Simulation summary

[r2SCAN] cubic CoSi2 (cobalt disilicide) (Fm-3m), CaF2-type, (100) biaxial tension, equal in-plane strains, zero out-of-plane normal stress (remark: past the first instability in r2SCAN): strain energy at 26% biaxial strain = 953.8 meV atom⁻¹, strain energy at 28% biaxial strain = 1065.5 meV atom⁻¹, strain energy at 30% biaxial strain = 1176.8 meV atom⁻¹
[scalar-relativistic MP2] barium–tantalum neutral-atom pair in isolation, lowest-energy electronic solution found, head-on encounter, energy as E_CM (remark: not checked against measurements): minimum interatomic separation R_min in a collision at 300 eV = 1.011 Å, minimum interatomic separation R_min in a collision at 1000 eV = 0.755 Å
[PW6B95-D3(BJ)//ωB97X-D3(BJ)] gas-phase reaction SiCl(CH3)3 + HOSiH2OSiH2OH → Si(CH3)3(OSiH2OSiH2OH) + HCl, second reactant: a molecular model of a pair of neighbouring silanols; surface modeled: silica (remark: not checked against measurements; a proton relay through the neighboring OH wasn't searched, and can be far lower): singlet TS enthalpy relative to isolated reactants (T = 298 K) = 81.1 kJ mol⁻¹
[HSE06] beta-silicon nitride, point defect N_{i}, charge +2, spin 1/2, about Cs symmetry, nucleus: N with 3 Si at 1.67 to 1.73 Å, 3.67 Å from the atom with the most spin: ¹⁴N isotropic hyperfine coupling constant = 3.90 MHz, nitrogen-14 anisotropic hyperfine parameter (A∥ − a)/2 = 1.35 MHz, ¹⁴N quadrupole coupling constant e²qQ/h = -2.15 MHz, quadrupole asymmetry parameter = 0.16, integrated spin magnetization in the atom's Voronoi volume = 0.022 electrons, local s-channel spin population (PAW-sphere projection) = 0.002 electrons